Simulation summary

- cubic scandium oxide in No. 206, N interstitial defect (N_i): r2SCAN (remark: the spin is unsure; a lower state may be missing; the guest may have taken a host atom's site) number of singly occupied orbitals in the -3 charge state 0.0